* Co2P2O7 [P21/c, No. 14], (010) facet, 4.8 Å film: HSE (remark: not the ground state) calculated band gap 4.20 eV
* SrScIn [P4/nmm, No. 129], (100) facet, 4.9 Å film: HSE calculated lowest direct band-gap energy E_dir 0.579 eV
* TiIr, (010)-oriented film, about 8 Å thick ({110} on the underlying tetragonal axes), with Pt for the outermost Ir: r²SCAN mean density of states in a window of roughly ±0.2 eV centred on EF 1.132 states/eV per atom
* Sc3PdGa5 [P-62m, No. 189], Pb substituting for Ga (12-fold site), 10% Pb: r2SCAN+SOC mean density of states in a window of roughly ±0.4 eV centred on EF 0.332 states/eV per atom
* TiNbMo2Al12 [I4/mmm], neutral Mo vacancy, 32-atom cell: HISS mean density of states in a window of roughly ±0.4 eV centred on EF 0.172 states/eV per atom
* NiC2N2S2 [C2/m, No. 12], neutral antisite N on the S sublattice, 42-atom cell: r2SCAN+rVV10 mean radial shift ⟨Δr⟩ of the defect's first neighbours (negative if inward) -0.092 Å, max. displacement of host atoms 0.362 Å
* wurtzite MgS, (11-20) facet, 6.0 Å film: GGA-PBEsol surface energy γ 0.63 J/m²
* Sr2Ca2SbBiO [I4mm, No. 107], P substituting for Bi, 1 in 5: RS-DDH calculated widest band gap in the vicinity of the Fermi level 1.475 eV, calculated gap between the highest occupied and lowest unoccupied levels 1.475 eV
* Mg3LaY2Ir3 [Amm2, No. 38], (010) facet, 18.8 Å film: HSE12 calculated band gap 0.00 eV
* YNi5B2 [Immm, No. 71], neutral B vacancy defect, 32-atom cell: DFT-LDA mean density of states in a window of roughly ±0.4 eV centred on EF 0.602 states/eV per atom
* NbPd [P4/mmm]: HSE calculated band gap 0.00 eV
* Ni5AuAgIn5 [Cm], Cu substituting for Ni (site 1 of 3), 1 in 15: r²SCAN substitution energy 0.21 eV